| Crystal | Space group | Method | V/N [Å3/atom] |
|---|---|---|---|
| CuPdSi<sub>3</sub>Ge | R3m | r2SCAN+rVV10 | 15.8 |